Computed values

* HfZn2Ga in F222: HSE06 (remark: doubtful: the cell and its end members may not have kept one structure) ΔE_mix vs. I4/mmm HfGa3 and I4/mmm HfZn3 91.89 meV/atom
* Ga5Hf2Zn in Cmmm, No. 65: r²SCAN (remark: doubtful: the cell and its end members may not have kept one structure) ΔE_mix vs. I4/mmm HfGa3 and I4/mmm HfZn3 20.32 meV/atom